Computed values

Compound  Symmetry  Case  Theory  Remark  Result
zinc-blende GaAs  F-43m, no. 216  N at an interstitial site, charge 0, C2v symmetry, local vibrational mode: the 2nd highest of 3  r²SCAN  -  fraction of the mode's kinetic energy localized on the defect's N atom 0.91; mode KE fraction on one Ga at 1.91 Å from defect N (higher of 2 values) 0.04; mode KE fraction on one Ga at 1.91 Å from defect N (lower of 2 values) 0.04; angle between ⟨110⟩ and the displacement of the defect N atom 3 deg
wurtzite GaN  P6_3mc, no. 186  defect pair of Mn replacing Ga and B replacing Ga, charge +2, Cs symmetry, local vibrational mode: the 2nd highest of 8 found about its light atoms  r²SCAN  -  fraction of the mode's kinetic energy localized on the defect's B atom 0.67; highest single-atom kinetic energy fraction of the mode among 3 N neighbors at 1.53 Å from the defect B atom 0.12; proportion of the vibrational mode's kinetic energy carried by an N neighbour 1.53 Å away from the B of the defect (2nd greatest share of 3 such neighbours) 0.09; fraction of the mode's kinetic energy on an N atom 1.53 Å from the defect's B (3rd largest fraction among 3 such atoms) 0.06; angle between the c axis and the displacement of the defect B atom 20 deg
c-In2O3  -  defect pair of Zn replacing In and Si replacing In, charge 0, C1 symmetry, local vibrational mode: the 3rd highest of 4 found about its light atoms  r²SCAN  the structure may be metastable in r2SCAN  fraction of the mode's kinetic energy on an O atom 1.69 Å from the defect's Si (larger fraction of 2 such atoms) 0.45; fraction of the mode's kinetic energy localized on the defect's Si atom 0.31; mode kinetic energy fraction on O at 1.69 Å from the defect Si atom (lower value of 2 such neighbors) 0.10; squared amplitude of the normalised mass-weighted eigenvector on one O atom at a distance of 1.66 Å from the defect Si 0.05; angle between ⟨110⟩ and the displacement of the defect Si atom 14 deg
m-HfO2  -  defect pair of H at an interstitial site and La replacing Hf, charge -2, C1 symmetry, local vibrational mode: the 3rd highest of 3  r²SCAN  -  fraction of the mode's kinetic energy localized on the defect's H atom 0.85; squared amplitude of the normalised mass-weighted eigenvector on one O atom at a distance of 2.30 Å from the defect H 0.07; squared amplitude of the normalised mass-weighted eigenvector on one O atom at a distance of 2.25 Å from the defect H 0.03
Si-I  -  defect pair of Fe at an interstitial site and B on a lattice site, charge +1, Cs but nearly C3v symmetry, local vibrational mode: the highest of 2  r²SCAN  -  fraction of the mode's kinetic energy localized on the defect's B atom 0.85; fraction of the mode's kinetic energy on a Si atom 2.10 Å from the defect's B atom 0.09; angle between ⟨111⟩ and the displacement of the defect B atom 4 deg
zinc-blende BAs  -  defect pair of H at an interstitial site and Si replacing As, charge 0, Cs symmetry, local vibrational mode: the 8th highest of 9, in a phonon gap  r²SCAN  -  fraction of the mode's kinetic energy localized on the defect's Si atom 0.49; fraction of the mode's kinetic energy on a nearby As atom 0.06; fraction of the mode's kinetic energy on a B atom 2.00 Å from the defect's Si atom 0.06; fraction of the mode's kinetic energy on a B atom 1.98 Å from the defect's Si atom 0.03; angle between ⟨100⟩ and the displacement of the defect Si atom 21 deg
fluorite CaF2  -  defect pair of H at an interstitial site and H at an interstitial site, charge 0, D3d symmetry, local vibrational mode: the highest of 3, mainly a stretch of H-H  r²SCAN  -  proportion of the vibrational mode's kinetic energy carried by one atom of the defect's hydrogen pair 0.50; fractional contribution to the mode's kinetic energy from the defect's other hydrogen atom 0.50; vibration angle from a ⟨111⟩ direction for the other defect H atom 2 deg
zinc-blende AlAs  F-43m  O on As's site next to Si on Al's site, charge 0, C3v symmetry, local vibrational mode: the 6th highest of 8, mostly of atoms other than the defect's O and Si, in a phonon gap  r²SCAN  -  highest single-atom kinetic energy fraction of the mode among 3 Al neighbors at 1.90 Å from the defect O atom 0.18; proportion of the vibrational mode's kinetic energy carried by an Al neighbour 1.90 Å away from the O of the defect (2nd greatest share of 3 such neighbours) 0.18; fraction of the mode's kinetic energy on an Al atom 1.90 Å from the defect's O (3rd largest fraction among 3 such atoms) 0.17; modal KE fraction (nearby Al, maximum of 3 values) 0.04; mode kinetic energy fraction on the 2nd-largest contributor of 3 nearby Al atoms 0.04; fraction of the mode's kinetic energy on a nearby Al atom (3rd largest contribution among 3 such atoms) 0.03
ordered Hf0.5Zr0.5O2  Pc, no. 7  defect pair of C replacing O and Al replacing Hf, polar orthorhombic phase, Hf and Zr in alternate (001) planes, charge 0, at a 3-fold site of O, C1 symmetry, local vibrational mode: the 2nd highest of 2  r²SCAN  may lie within the host's longitudinal optical band  squared amplitude of the normalised mass-weighted eigenvector on one O atom at a distance of 1.49 Å from the defect C 0.27; fraction of the mode's kinetic energy localized on the defect's C atom 0.24; squared amplitude of the normalised mass-weighted eigenvector on one O atom at a distance of 1.77 Å from the defect Al 0.12; fraction of the mode's kinetic energy localized on the defect's Al atom 0.06
4H-SiC  P6_3mc, no. 186  defect pair of F at an interstitial site and Mg replacing Si, 4H polytype, charge 0, Cs symmetry, local vibrational mode: the 5th highest of 6, mostly of atoms other than the defect's F and Mg, in a phonon gap  r²SCAN  -  fraction of the mode's kinetic energy on a C atom 2.29 Å from the defect's Mg atom 0.70; mode KE fraction on one Si at 2.55 Å from defect Mg (higher of 2 values) 0.05; mode KE fraction on one Si at 2.55 Å from defect Mg (lower of 2 values) 0.05
cubic Y2O3  Ia-3, no. 206  defect pair of Si replacing Y and Ge replacing Y, charge 0, C1 symmetry, local vibrational mode: the highest of 4, mainly a stretch of O-Si  r²SCAN  -  squared amplitude of the normalised mass-weighted eigenvector on one O atom at a distance of 1.65 Å from the defect Si 0.50; fraction of the mode's kinetic energy localized on the defect's Si atom 0.44; squared amplitude of the normalised mass-weighted eigenvector on one O atom at a distance of 1.69 Å from the defect Si 0.03; angle between ⟨110⟩ and the displacement of the defect Si atom 16 deg
α-SnO  -  defect pair of H at an interstitial site and F replacing O, charge 0, C2 but nearly C2v symmetry, local vibrational mode: the 3rd highest of 3  r²SCAN  -  fraction of the mode's kinetic energy localized on the defect's H atom 0.92; angle between the c axis and the displacement of the defect H atom 89 deg